compound  symmetry  case  theory  remark  result
monoclinic HfO2 with a fluorinated (001) face carrying bridging fluorine at an areal density of 7.6 nm⁻²  -  O atom (bonded to H and C, and to Hf of the surface; donating an H bond to O) of intact adsorbed MeOH, θ = 0.95 nm⁻²  r2SCAN+rVV10  one of several forms of this termination; the surface is metastable, as it has a lower form  oxygen–hydrogen bond length 0.98 angstrom; oxygen–carbon bond length 1.44 angstrom; O(adsorbate)-Hf(surface) bond distance 2.24 angstrom; length of the hydrogen bond donated to oxygen, measured between H and the acceptor 1.91 angstrom; z − z(top heavy atom of the adsorbate-free surface) 0.9 angstrom
amorphous GaZnO_x (Ga/Zn = 5/1)  -  12 O atoms (those within 4 Å of the defect) at an O vacancy holding one H (charge +1; as H on metal; the missing O was bonded to 3 Ga; nearest metals Ga at 2.0 Å, Ga at 2.4 Å, Ga at 2.5 Å, Ga at 3.1 Å and Zn at 3.5 Å)  r²SCAN  not checked against measurements; a learned potential made the glass; without the cell's charged background, about 0.2 eV higher per unit of positive charge  mean O 1s binding energy shift in the initial-state approximation, relative to the same atoms without the defect -0.04 eV
NH2/OH/NH-terminated amorphous Si2N2O (1.7, 3.4 and 3.4 groups/nm², respectively)  -  reaction N-H* + RuO4 → N-RuO3(OH)*, supercell area 1.18 nm², p_gas = 10 Pa  transition-state theory on optB88-vdW//r2SCAN+rVV10  r2SCAN+rVV10 missed its lab check on sticking probabilities; an electron probably moves on adsorption; its edge-sharing tetrahedra may be unusually reactive; one patch of a glass that a learned potential made; the product can fall back, so it assumes a further step that takes 1 s; the slab has a lower form; with estimated vibrations  log10 of the site-normalised net rate (s⁻¹) at 150 °C, parallel reactions not considered -17.3; log10 of the site-normalised net rate (s⁻¹) at 250 °C, parallel reactions not considered -16.5; log10 of the site-normalised net rate (s⁻¹) at 350 °C, parallel reactions not considered -15.9; log10 of the site-normalised net rate (s⁻¹) at 450 °C, parallel reactions not considered -15.5
reduced-density amorphous InGaZnO4 (ρ = 4.75 g cm⁻³)  -  O atom (bonded to 2 Ga and 1 Zn at 1.80 to 2.01 Å), no defects, quench #4  HSE06 on r2SCAN geometries  such values missed their lab check; a learned potential made the glass  ¹⁷O quadrupolar coupling constant C_Q 4.07 MHz
gas-phase dissociation GaH2(NEt2)⁺ → GaH2 + NEt2⁺ (rearranged)  -  -  ωB97M-V//ωB97X-D3(BJ)  not checked against measurements  0 K dissociation energy 0.75 eV
tetragonal BaOs2P2  I4/mmm  r2SCAN-relaxed structure  PBEsol  -  Sharvin conductance per unit area through the (001) plane 0.212 ×10¹⁵ S/m²; Sharvin conductance per unit area through the (100) plane 0.373 ×10¹⁵ S/m²; Sharvin conductance per unit area through the (110) plane 0.358 ×10¹⁵ S/m²; Sharvin conductance per unit area through the (101) plane 0.362 ×10¹⁵ S/m²; Sharvin conductance per unit area through the (111) plane 0.353 ×10¹⁵ S/m²
non-crystalline In–Ga–Zn oxide with [In]:[Ga]:[Zn] = 5:1:6  -  O atom (bonded to 3 In and 1 Zn; 2.53 Å from the defect) at an O vacancy (charge 0; the missing O was bonded to 1 In, 1 Ga and 1 Zn; nearest metals Zn at 1.5 Å, Ga at 1.7 Å, In at 2.7 Å, Zn at 3.2 Å and Zn at 3.4 Å)  r²SCAN  not checked against measurements; a learned potential made the glass; it may ionize in a larger cell; with the core hole its sign may differ  initial-state O 1s core-level binding energy shift relative to the O average in the defect-free film 0.49 eV; initial-state chemical shift of the O 1s XPS binding energy from the same atom's defect-free value -0.18 eV
gas-phase reaction SiH3Ph → SiH2 + C6H6  -  -  ωB97M(2)//PBE0-D3(BJ)  not checked against measurements  enthalpy of reaction at 298 K 226.2 kJ/mol
α-quartz silicon dioxide  P3221  substitutional Pb on the Si site, charge +1, spin 1/2, about C1 symmetry, nucleus: Si with 4 O at 1.60 to 1.64 Å, 3.79 Å from the atom with the most spin  r2SCAN on HSE06 geometries  HSE06, which gave the structure, may spread the hole too far  local spin population from Voronoi analysis -0.002 electrons
tetragonal copper dialuminide  I4/mcm  sodium impurity atoms dissolved, chemical potentials bounded by the elemental phases or spontaneous vacancy formation, competing compounds not considered  RPBE on r2SCAN geometries  the same calculation in r2SCAN missed its lab check; this route is in doubt  activation energy for Al-vacancy-mediated diffusion at equilibrium under Cu-rich conditions, referenced to the most stable site 1.45 eV; equilibrium activation energy for diffusion by the Al vacancy mechanism, relative to its most stable site (Al-rich limit) 1.68 eV
otherwise H-covered Si(001)-2×1, calculated in a cell of four dimers  -  reaction Cl* + H* → HCl(g) (recombinative desorption) at neighbouring atoms of two dimers in one row (Si-Cl and Si-H), slab model with a 1.18 nm² lateral cell  HSE06-D3(BJ)//r2SCAN+rVV10  r2SCAN+rVV10 missed its lab check on barriers; a lower path may exist; the saddle may be that of another motion  reaction barrier 3.07 eV; energy barrier of the reverse surface reaction, from adsorbed products 0.01 eV; overall barrier height, largest energy difference between any state and a later, higher one, counting desorption 3.15 eV
interstitial-type O defect near the boundary of non-crystalline SiO2 on non-crystalline InGaZnO4  -  0.4 Å into the amorphous InGaZnO4 from interface 2, bonded to 1 O + 1 Si at charge +1, bonded to 1 Si + 1 Zn at charge -2  HSE06  one site in one model; this method missed its lab check  A_iso(17O) of the atom with the highest spin population, q = +1 -52.7 MHz
non-crystalline In–Ga–Zn oxide with [In]:[Ga]:[Zn] = 2:1:2  -  O atom (bonded to 2 Ga and 1 Zn at 1.86 to 1.99 Å), no defects, quench #1  r²SCAN  such values missed their lab check; a learned potential made the glass; the sign means little, as η is near 1  ¹⁷O quadrupolar coupling constant C_Q 3.97 MHz; quadrupolar asymmetry parameter ηQ 0.91
SiF3N(CH3)2* dissociation to SiF2N(CH3)2* + F* on Si-terminated PtSi(011) (cell axes ordered b < a < c)  -  -  RPBE//rev-vdW-DF2  the reactant is unbound in this method, so this means little  forward activation barrier from the adsorbed reactant 0.59 eV
gas-phase dissociative electron attachment e⁻ + TaCl4(OMe) → TaCl3(OMe)⁻ + Cl  -  -  B2GP-PLYP-D3(BJ)//ωB97X-D3(BJ)  not checked against measurements  Eth (thermochemical, 0 K) 2.53 eV
Al3Sc  Pm-3m  free-standing 2.36 nm thick (111) film, 10 atomic layers  r²SCAN  -  g(EF), electronic density of states per atom at the Fermi level 0.357 states/(eV atom)
reaction Mo((CH3)3CN)2Cl2(g) + 2 HCHO(g) → Mo(s) + 3/2 CH3C(CH2)CH3(g) + 2 HCN(g) + 2 CO(g) + 3 H2(g) + 2 HCl(g)  -  -  optB88-vdW//rev-vdW-DF2  this method missed its lab check, putting depositions too far uphill  E_elec(products) − E_elec(reactants) 6.86 eV; ΔG_rxn (200 °C, each gas at 1 bar) 0.75 eV; ΔG_rxn (300 °C, each gas at 1 bar) -0.31 eV; ΔG_rxn (400 °C, each gas at 1 bar) -1.38 eV
the gas-phase ligand exchange MoF5 + SiH2Cl2 → MoClF4 + SiH2ClF  -  -  ωB97X-D3(BJ)  -  ΔS‡(298 K, 1 bar) relative to separated reactants on the doublet surface -182.9 J/(mol K); zero-point energy correction to the activation enthalpy from separated reactants (doublet pathway) 5.2 kJ/mol
gas-phase reaction Hf(MeCp)2Me(OMe) + HF → Hf(MeCp)2MeF + MeOH  -  -  r2SCAN-D4//PBE0-D3(BJ)  not checked against measurements; the reactants first form a complex; the barrier from the reactants' complex may be much higher  HTS − ΣH(separated reactants) at 298 K, one step -30.1 kJ/mol
amorphous InZnO_x (In/Zn = 5/1)  -  In atom (neighbours O at 2.10, 2.13, 2.25, 2.32 and 2.38 Å; nearest metal In at 3.32 Å; 4.0 Å from the defect) at an O vacancy (charge +2; the missing O was bonded to 4 In; nearest metals In at 2.1 Å, In at 2.2 Å, In at 2.3 Å, In at 2.3 Å and In at 3.4 Å)  r²SCAN  not checked against measurements; a learned potential made the glass; includes a lasting rearrangement of the glass; without the cell's charged background, about 0.2 eV higher per unit of positive charge; with the core hole its sign may differ  initial-state In 1s core-level binding energy shift relative to the In average in the defect-free film 0.76 eV; initial-state chemical shift of the In 1s XPS binding energy from the same atom's defect-free value 0.93 eV
gas-phase dissociative electron attachment e⁻ + ScCl2(NEtMe) → ScCl(NEtMe) + Cl⁻  -  -  r2SCAN-D4//ωB97X-D3(BJ)  not checked against measurements  Eth (thermochemical, 0 K) 1.75 eV
wurtzite Al0.67Sc0.33N with Mg on 8.33% of the cation sites and Hf on 8.33% of the cation sites  -  stress-free, one quasi-random Al24Sc16Hf4Mg4N48 cell  r2SCAN+rVV10  -  effective coordination of Al atoms 3.9; mean bond distance of Al to its bonded neighbours 1.909 angstrom; effective coordination of Sc atoms 4.0; mean bond distance of Sc to its bonded neighbours 2.088 angstrom; effective coordination of Hf atoms 4.1; mean bond distance of Hf to its bonded neighbours 2.059 angstrom
dissociation of SbCl2I⁻ into SbClI and Cl⁻ in the gas phase  -  -  ωB97M-V//ωB97X-D3(BJ)  not checked against measurements  0 K dissociation energy 1.73 eV
isolated system of one neutral cesium atom and one neutral thallium atom  -  projectile: Cs, target: Tl at rest, energy: lab frame, scattering: classical, potential: repulsive part, state: lowest found  scalar-relativistic r2SCAN  not checked against measurements  cross-section for nuclear stopping at an energy of 165 eV 499 eV Å²; cross-section for nuclear stopping at an energy of 495 eV 962 eV Å²; cross-section for nuclear stopping at an energy of 1650 eV 1860 eV Å²; cross-section for nuclear stopping at an energy of 4951 eV 3110 eV Å²
clean Ru(0001)  -  C atom (in C2H5Ga; bonded to 3 H and C) of reacted GaEt3 (split into C2H5Ga (on Ru) and 2 × C2H5 (on Ru)), θ = 0.99 nm⁻²  RPBE ΔSCF on r2SCAN+rVV10 geometries  not checked against measurements; other products may be lower; the hole is probably overscreened in this small cell; a charge-transfer final state, so the main line may lie higher  C 1s XPS chemical shift from C bound to 3 H and one C in gas-phase Ga(C2H5)3, with the work function of the surface before adsorption added -0.61 eV
thermal ALD of cobalt films on Co(0001) from CoCl2, with CH3OH as the second reactant  -  doses: 10 Pa for 2 s then 100 Pa for 10 s, with 5 s purges  a mean-field microkinetic model on rev-vdW-DF2 (worse than guessing on published processes)  this model missed its lab check; growth may be false or begin too cold, as the functionals may put it too far downhill; may miss an oxide, with no Hubbard U; by-products leave only because the model's crowding weakens their binding; unlimited, CVD-like growth from an endless supply of gas  net Co gain per ALD cycle at a substrate temperature of 300 °C 0.22 atoms/nm²; net Co gain per ALD cycle at a substrate temperature of 400 °C 9.1 atoms/nm²
monoclinic P21/c HfO2 with 3.12% cation-site Mg doping and 1.56% of O sites vacant for charge compensation  -  εxx = εyy = +3% referred to the polar phase's (001) plane, this phase's own lowest-energy orientation, one SQS realization, Hf31MgO63  r2SCAN+rVV10  not checked against measurements  energy relative to the polar orthorhombic Pca2_1 film -110.9 meV per formula unit
the gas-phase dissociation N2O⁺ → NO⁺ + N  -  parent molecule: nitrous oxide  ωB97M-V//ωB97X-D3(BJ)  not checked against measurements  0 K dissociation energy 1.51 eV
wurtzite zinc(II) oxide  -  complex of an O vacancy defect and substitutional S on the O site, charge 0, atom: Zn with 2 O at 2.00 Å, 1 S at 2.27 Å and 2 Zn at 2.63 to 2.64 Å, 1.6 Å from the defect  r²SCAN  -  net Bader charge on Zn in the ground state 0.79 e; change in Zn Bader charge relative to the perfect crystal -0.48 e
clean W(110)  -  (cyclopentadienyl)trimethoxohafnium adsorbed on a full inhibitor layer of acetylacetone (enol) (bound by Hacac → C5H7O2* + ½ H2; 2.7 per nm²), less one molecule per cell,, 1.48 nm² of surface per supercell  optB88-vdW//r2SCAN+rVV10  not checked against measurements  adsorption energy of the intact molecule, negative when bound -1.88 eV
dimerized Ge(100)-(2×1) slab with one Ge–OH and one Ge–H bond per dimer (all Ge–OH on the same side of the row)  -  band of the Mo-O stretch of O bonded to Ge and Mo (mixed with the Ge-O stretch of O bonded to Ge and Mo; one mode per cell) at the reacting site after the step O-H* + MoO2Cl2 → O-MoO2Cl* + HCl, computational cell 1.3 nm² in area  rev-vdW-DF2  the product may have lower forms  ω_harm 736 1/cm
AlN(10-10) fully covered by NH2 on the top Al sites and H on the top N sites, one per site  -  reaction N-H* + WF6 → N-WF5* + HF (first ligand exchange), slab model with a 0.93 nm² lateral cell  RPBE//r2SCAN+rVV10  not checked against measurements; other bonds change too  adsorption energy before reaction (negative if bound) 0.10 eV; E(separated products) − E(separated reactants) -0.16 eV; product-complex energy relative to the separated reactants (products adsorbed, not yet desorbed) -0.17 eV; desorption energy of the gas-phase product 0.01 eV